First-principles data

| Crystal | System | Functional | Remark | Log10 of the uptake rate on Mo(110) over that on Si3N4 (150 °C) | Log10 of the uptake rate on Mo(110) over that on Si3N4 (250 °C) | Log10 of the uptake rate on Mo(110) over that on Si3N4 (350 °C) |
|---|---|---|---|---|---|---|
| bare Mo(110) versus amorphous Si3N4 with 4.3 NH2 and 4.3 NH per nm² | initial uptake of tricarbonyl(cycloheptatriene)molybdenum after the inhibitor pyridine (100 Pa; a full layer wherever it stays), precursor at 10 Pa | transition-state theory on optB88-vdW//r²SCAN+rVV10 (no better than guessing on published processes) | r2SCAN+rVV10 missed its lab check on sticking probabilities; first steps on ideal surfaces, not a film's selectivity; one patch of a glass that a learned potential made; the slab has a lower form; this approach missed its lab check on selectivity; uptake on Mo(110) is rough | -27.4 | -22.5 | -19.2 |